Simulation summary

## a-InGaZnO4 obtained at a quenching rate of 3 K ps⁻¹, O atom (neighbours Zn at 2.03 Å (which has 4 O), In at 2.12 Å (6 O), In at 2.26 Å (6 O), In at 2.42 Å (5 O); 3.22 Å from the defect) at interstitial H (charge -1; as H on metal; nearest metals In at 1.8 Å, Zn at 1.9 Å, Zn at 2.1 Å, Zn at 2.3 Å and In at 3.2 Å)
LAK on r²SCAN geometries results
remark: such values missed their lab check; a learned potential made the glass; usually not the lowest form at this charge; includes a lasting rearrangement of the glass
quadrupole coupling C_Q of ¹⁷O: 2.84 MHz
field-gradient asymmetry η: 0.30

## amorphous phase of In-Ga-Zn-O with 2:2:1 cation stoichiometry, O atom (of a hydroxyl; neighbours In at 2.12 Å (which has 6 O), In at 2.25 Å (4 O), In at 2.43 Å (6 O); H at 0.969 Å; 0.97 Å from the defect) at interstitial H (charge -1; as a hydroxyl; nearest metals Ga at 2.7 Å, In at 2.7 Å, In at 2.8 Å, In at 2.9 Å and In at 3.1 Å)
HSE06 on r²SCAN geometries results
remark: such values missed their lab check; a learned potential made the glass; metals trap two of the electrons, and in HSE06 such forms are almost never as stable as charge +1
quadrupole coupling C_Q of ¹⁷O: -6.20 MHz
field-gradient asymmetry η: 0.33

## amorphous phase of In-Ga-Zn-O with 10:1:1 cation stoichiometry, O atom (bonded to 2 In and 1 Ga at 1.82 to 2.08 Å), defect-free, quenched sample 2
r²SCAN with semicore states results
remark: such values missed their lab check; a learned potential made the glass
quadrupole coupling C_Q of ¹⁷O: 4.99 MHz

## amorphous phase of In-Ga-Zn-O with 1:4:1 cation stoichiometry, O atom (bonded to 1 In, 1 Ga and 1 Zn; 2.84 Å from the defect) at an O vacancy holding one H (charge +1; as H on metal; the missing O was bonded to 1 In and 2 Ga; nearest metals Zn at 2.0 Å, In at 2.3 Å, Ga at 2.7 Å, Ga at 3.1 Å and Ga at 3.4 Å)
LAK on r²SCAN geometries results
remark: such values missed their lab check; a learned potential made the glass; includes a lasting rearrangement of the glass; the sign means little, as η is near 1
quadrupole coupling C_Q of ¹⁷O: -4.42 MHz

## a-Ga2O3, O atom (bonded to 3 Ga; 2.41 Å from the defect) at an O vacancy (charge 0; the missing O was bonded to 4 Ga; nearest metals Ga at 1.4 Å, Ga at 2.0 Å, Ga at 2.1 Å, Ga at 2.2 Å and Ga at 3.4 Å)
DFT (r2SCAN) results
remark: such values missed their lab check; a learned potential made the glass
quadrupole coupling C_Q of ¹⁷O: 5.68 MHz
field-gradient asymmetry η: 0.56

## amorphous phase of In-Ga-Zn-O with 1:1:2 cation stoichiometry, O atom (bonded to 3 In; 3.39 Å from the defect) at an O vacancy holding one H (charge -1; as H on metal; the missing O was bonded to 1 In, 1 Ga and 2 Zn; nearest metals Zn at 1.9 Å, Zn at 1.9 Å, In at 2.5 Å, Ga at 2.9 Å and In at 3.4 Å)
LAK on r²SCAN geometries results
remark: such values missed their lab check; a learned potential made the glass; it may ionize in a larger cell; metals trap two of the electrons, and in HSE06 such forms are almost never as stable as charge +1; includes a lasting rearrangement of the glass
quadrupole coupling C_Q of ¹⁷O: 3.51 MHz

## amorphous phase of In-Ga-Zn-O with 4:2:3 cation stoichiometry, O atom (bonded to 1 In, 1 Ga and 2 Zn at 1.89 to 2.20 Å), defect-free, quenched sample 1
LAK on r²SCAN geometries results
remark: such values missed their lab check; a learned potential made the glass
quadrupole coupling C_Q of ¹⁷O: 2.88 MHz

## amorphous phase of In-Ga-Zn-O with 3:2:1 cation stoichiometry, O atom (bonded to 3 In and 1 Ga; 3.21 Å from the defect) at an O vacancy (charge +2; the missing O was bonded to 2 In and 1 Ga; nearest metals In at 2.0 Å, In at 2.4 Å, Ga at 2.6 Å, Ga at 3.0 Å and Ga at 3.4 Å)
LAK on r²SCAN geometries results
remark: such values missed their lab check; a learned potential made the glass
quadrupole coupling C_Q of ¹⁷O: 2.84 MHz

## amorphous phase of In-Ga-Zn-O with 2:1:1 cation stoichiometry, O atom (bonded to 3 In; to 4 In without the defect; 3.59 Å from the defect) at an O vacancy (charge +2; the missing O was bonded to 1 In and 2 Ga; nearest metals Ga at 2.3 Å, In at 2.5 Å, Ga at 2.6 Å, In at 3.1 Å and In at 3.6 Å)
LAK on r²SCAN geometries results
remark: such values missed their lab check; a learned potential made the glass
quadrupole coupling C_Q of ¹⁷O: 4.61 MHz

## a-In2O3, O atom (bonded to 4 In at 2.09 to 2.33 Å), defect-free, quenched sample 3
r²SCAN with semicore states results
remark: such values missed their lab check; a learned potential made the glass
quadrupole coupling C_Q of ¹⁷O: -1.55 MHz

## amorphous InGaO_x (In/Ga = 3/1), O atom (neighbours In at 2.09 Å (which has 6 O), In at 2.09 Å (6 O), In at 2.19 Å (6 O); 2.58 Å from the defect) at interstitial H (charge -1; as H on metal; nearest metals Ga at 1.5 Å, In at 2.3 Å, In at 2.5 Å, In at 3.3 Å and Ga at 3.4 Å)
DFT (r2SCAN) results
remark: such values missed their lab check; a learned potential made the glass; usually not the lowest form at this charge; includes a lasting rearrangement of the glass
quadrupole coupling C_Q of ¹⁷O: 3.79 MHz
field-gradient asymmetry η: 0.17

## amorphous In-Ga oxide (In:Ga = 1:1), O atom (bonded to 1 In and 2 Ga; 2.69 Å from the defect) at an O vacancy holding one H (charge +1; as H on metal; the missing O was bonded to 3 In; nearest metals In at 2.0 Å, In at 2.1 Å, In at 2.5 Å, Ga at 3.2 Å and In at 3.5 Å)
HSE06 on r²SCAN geometries results
remark: such values missed their lab check; a learned potential made the glass
quadrupole coupling C_Q of ¹⁷O: 6.63 MHz